Q: What does r2SCAN give for Ta$_{3}$Te$_{2}$Se in No. 187?
A: The density of states N(E) averaged over approximately E$_{F}$ ± 0.2 eV is 0.715 states/eV per atom.

Task: estimate the PBE0 result for PbSiAs2 in R3m.
Answer: calculated minimum direct energy gap 1.285 eV